Calculated properties

DFT-PBEsol gives a neutral vacancy on the Sb sublattice (next to 2 Co) in Co3AuSb12 in No. 148 (32 atoms per supercell) an electronic density of states near the Fermi level (within about 0.4 eV) of 0.376 states/eV per atom.
TM gives vanadium replacing Si (site 1 of 2) in two-layer pseudowollastonite (CaSiO3) (1 in every 6 substituted) a total magnetic moment per cell of 0.999 μ_B and a highest spin magnetic moment among all atomic sites of 0.917 μ_B.
DFT (r2SCAN) predicts that a (10-11)-oriented surface of Mn3Sb2 in No. 166 (13.4 Å thick film) has a net magnetic moment μ of 2.24 μB/atom.
DFT (r2SCAN) predicts that a (100)-oriented surface of ScCoFeGe2 in No. 119 (3.9 Å thick film) has a net magnetic moment μ of 0.63 μB/atom.
DFT (LDA) gives As replacing Si in Ga2SiTe in No. 122 (1 in every 8 substituted) (remark: doubtful: it includes the strain energy of another functional's geometry) an energy of substitution of -0.12 eV.
r²SCAN+SOC gives Ni replacing Ag in alpha′-Ag3In (Ni doping level: 8.33%) an electronic density of states near the Fermi level (within about 0.4 eV) of 0.334 states/eV per atom.
PBEsol+DMFT gives a (010)-oriented surface of Ag3MnF7 in No. 8 (7.1 Å thick film) a largest screened d-shell local moment in the paramagnetic phase of 2.958 μ_B and an instantaneous d-shell moment (maximum over sites) of 3.080 μ_B.
r²SCAN+D3(BJ) gives VTeSe4 in No. 12 an electronic density of states near the Fermi level (within about 0.2 eV) of 0.235 states/eV per atom, a spin polarisation in the vicinity of the Fermi level of 55.03 % and a highest spin magnetic moment among all atomic sites of 1.536 μ_B.
DFT-PBEsol predicts that a (11-20)-oriented surface of LaZrSbO6 in No. 149 (8.1 Å thick film) has a surface energy of 1.22 J m⁻².
PET-MAD-S 1.6 (machine-learned potential) gives MgTaZnSn in No. 2 a compression modulus of 102 GPa.
GFN1-xTB (tight binding) gives Ga7AlP4As4 in No. 160 a compression modulus of 63 GPa.
DFT (LDA) predicts that a neutral vacancy on the Ir sublattice (site 1 of 2) in CrIr2Rh in No. 119 (32-atom cell, chemical potentials of the pure elements) has a formation energy of 2.48 eV.
optB86b-vdW gives Te replacing As (site 5 of 7) in InGa6As7 in No. 8 (1 in every 21 substituted) (remark: doubtful: it includes the strain energy of another functional's geometry) an energy of substitution of 0.45 eV.
DFT-PBEsol gives a neutral vacancy on the C sublattice (site 1 of 4) in Hf5Ta2C7 in No. 12 (42-atom cell, chemical potentials of the pure elements) a formation energy of 1.14 eV.
PET-OMat-S (machine-learned potential) gives Mn substituting for Mo in Ti4MoCu3 in P4/mmm (1 in 4) an energy of substitution of -0.29 eV.
DFT-PBEsol gives Sr2Au3Ag in No. 69 a heat of formation of -0.58 eV/atom.